formula; space group; system; method; remark; result
r-boron nitride; R3m; 2D form, layer count 3; rev-vdW-DF2; -; hole effective mass (harmonic mean over directions) 1.079 mₑ
tetragonal C1 N1 Ti2; P4/mmm; (110) surface plane, 8.5 Å slab; PBE; -; vacuum work function 3.56 eV
Chevrel-phase Mo6SnS8; -; -; PW91; doubtful; electronic density of states near the Fermi level (within about 0.4 eV) 0.472 states/eV per atom
wurtzite aluminum nitride; P63mc; (10-10) surface plane, 13.5 Å slab; PBE+D3(BJ); doubtful: it includes the strain energy of another functional's geometry; surface energy 2.73 J/m²
C1 F1 O3 Rb1 Sr1; -; (11-20) surface slab, thickness ~8 Å, Se replacing the outermost O atoms; LAK; -; VBM depth below vacuum 5.27 eV
L12 Ni3Fe; Pm-3m; (111) surface, 4.1 Å film; PBEsol; -; total magnetic moment per atom 1.19 μ_B/atom
rhombohedral Co1 Ge2 Ni1 Si2; R3m; (11-20) surface plane, 3.9 Å slab; r2SCAN; -; vacuum work function 4.65 eV
triclinic As4 Ga1 In5 P2; P1; substitutional Zn on the In site (site 1 of 5), sublattice concentration 1/10; PBE; -; "lattice parameter a 4.209 angstrom; unit-cell parameter b 7.346 angstrom; unit-cell edge length c 11.26 angstrom; mean dopant-site bond length (CN = 4) 2.457 angstrom; relative change in mean atomic volume -2.532 %"
orthorhombic P2 S1 Si2; Cmc21; (010) surface plane, 9.4 Å slab; PBE; -; theoretical VBM–CBM gap 1.17 eV
SnSiO4; Cmmm; Cl substituting for O (3-fold site), 1 in 16; PBEsol; -; "lattice parameter a 6.621 angstrom; unit-cell parameter b 6.482 angstrom; unit-cell edge length c 2.984 angstrom; average distance from the impurity site to its closest neighbour 2.149 angstrom; relative change in mean atomic volume 7.413 %"
cubic Al1 N2 Ti6 Tl1; Fm-3m; -; PBEsol; doubtful; electronic density of states near the Fermi level (within about 0.4 eV) 1.036 states/eV per atom
hexagonal C1 O1 Sc2; P-6m2; (11-20) surface plane, 5.7 Å slab; PBEsol; -; CBM depth below vacuum 2.65 eV
trigonal Ni1 Pt1 Si1; P3m1; -; RPBE; doubtful: it includes the strain energy of another functional's geometry; E_form -0.47 eV atom⁻¹
rhombohedral Li2 Nb1 O6 Ta1; R3; substitutional Zn on the Li site (site 1 of 2), sublattice concentration 1/8; r2SCAN; -; "theoretical widest band gap in the vicinity of the Fermi level 3.578 eV; theoretical HOMO-LUMO gap 0.000 eV"
trigonal Hg1 S1 Se1 Zn1; P3m1; (11-20) surface plane, 10.1 Å slab; PBEsol; -; "mean distance to the closest neighbouring atom 2.406 angstrom; distance between the top and bottom atomic planes of the slab 9.201 angstrom; closest atom–atom distance 2.249 angstrom"
C40 vanadium disilicide; P6222; (0001) surface plane, 8.4 Å slab; PET-OMat-S (machine-learned potential); -; surface energy 1.98 J/m²
B2 cobalt aluminide; -; (110) surface plane, 10.0 Å slab; PBEsol; -; electronic density of states near the Fermi level (within about 0.2 eV) 0.605 states/eV per atom
tetragonal C1 Si5; I-4m2; -; r2SCAN; -; electronic density of states near the Fermi level (within about 0.4 eV) 0.057 states/eV per atom
MnN2O6; Pa-3; Ag substituting for Mn, 1 in 4; PBEsol; -; "net spin magnetisation per cell 14 μ_B; max. atomic spin moment m_s 4.273 μ_B"
tetragonal niobium monohydride; I4/mmm; substitutional Ta on the Nb site, sublattice concentration 1/16; optB88-vdW; doubtful: it includes the strain energy of another functional's geometry; substitution energy E_sub -0.02 eV
monoclinic tantalum trisulfide; P21/m; substitutional Se on the S site (site 6 of 9), sublattice concentration 1/36; optB88-vdW; doubtful: it includes the strain energy of another functional's geometry; substitution energy E_sub 0.79 eV
cubic SrZrO3; Pm-3m; -; PBEsol; -; theoretical VBM–CBM gap 3.28 eV
hexagonal iron palladium; P-6m2; -; MEAM (force field); -; volume 13.7 Å³ per atom
orthorhombic La1 Lu1 O7 Zr2; Imma; -; PBEsol; -; volume 13.3 Å³ per atom